Formula & System & Functional & Remark & Initial-state adsorption energy ΔE$_{ads}$ (negative if energetically favourable) [eV] & net energy change from isolated reactants to isolated products [eV] & Energy of the separated products relative to the separated reactants for the best site identified [eV] & Reaction energy from isolated reactants to adsorbed products (before desorption) [eV] & Energy of desorption of the volatile reaction product [eV] \\
\hline
NH$_2$/NH-terminated β-Si$_3$N$_4$(0001) (6.0 and 6.0 nm⁻², respectively) & reaction N-H* + SiH3(NiPr2) → N-SiH2(NiPr2)* + H2 (first ligand exchange), 1.50 nm² supercell & RPBE//r2SCAN+rVV10 & not checked against measurements & 0.38 & -0.03 & 0.11 & -0.05 & 0.02 \\